Computed values

optB88-vdW run on YInGa2N4 in R3m (remark: doubtful: it includes the strain energy of another functional's geometry) finished: E_form = -0.44 eV per atom